Computed values

[harmonic transition-state theory on rev-vdW-DF2] step in which adsorbed OCHCH2CO and adsorbed O react to give adsorbed OCCH2CO and adsorbed OH on Ir(100) (remark: this method missed its lab check on barriers): 200 °C forward rate constant per site at unit coverages, log10(k/s⁻¹) = 7.6, 300 °C forward rate constant per site at unit coverages, log10(k/s⁻¹) = 8.5, 400 °C forward rate constant per site at unit coverages, log10(k/s⁻¹) = 9.1, log10 of the reverse rate constant in s⁻¹ at 300 °C, per site at unit coverages = 3.5
[harmonic transition-state theory on r²SCAN+rVV10//rev-vdW-DF2] the reaction Rh(CH2CHCH2)(CO)2* → Rh(CH2CHCH2)(CO)* + CO* on Rh(211) precovered with 7.5 O per nm², 1.07 nm² cell (remark: the same calculation in rev-vdW-DF2 missed its lab check on clean surfaces' barriers; the layer rearranges into a higher form than its reference, and a lower one may exist; the slab's lower magnetic state isn't used; may be too fast, as any rise to the separated fragments isn't counted): log10(k1/s⁻¹), forward step, T = 200 °C = 9.3, log10(k1/s⁻¹), forward step, T = 300 °C = 10.0, log10(k1/s⁻¹), forward step, T = 400 °C = 10.6, log₁₀ of the reaction probability per gas-surface collision at 300 °C, without blocking by the layer = 0.0